## Sn2PtS2Se4, two-dimensional (2D) nanosheet, under an in-plane biaxial strain of +0.8%
SevenNet-l3i5 (machine-learned potential) results
E(ε) − E(0): 1.016 meV atom⁻¹
mean in-plane 2D stress (positive = tensile): 0.494 N/m